The neutral Y self-interstitial in MgY2S3 (No. 164) (24-atom cell, chemical potentials of the pure elements) was studied in TM (remark: doubtful: it includes the strain energy of another functional's geometry), where its formation enthalpy equals 4.3 eV. The (010) surface of ordered InAs0.5Sb0.5 (No. 12) (slab thickness = 10.1 Å) was studied in PBEsol, where its E_vac − E_F equals 4.5 eV.